DFT results

compound, symmetry, method, remark, result
AlIn₂Sb₃, No. 156, r2SCAN meta-GGA, without LO-TO splitting, highest phonon wavenumber at q = 0 (without LO–TO splitting) 318 1/cm
CoPtGeSi, Pm, PET-OMat-S (machine-learned potential), -, B0 164 GPa
IrNi₃Si₄, No. 6, DFT-LDA, doubtful: it includes the strain energy of another functional's geometry, formation energy from the elements -0.60 eV per atom
SrPbTi2O6, I4mm, PBEsol0, -, theoretical minimum direct band gap 4.290 eV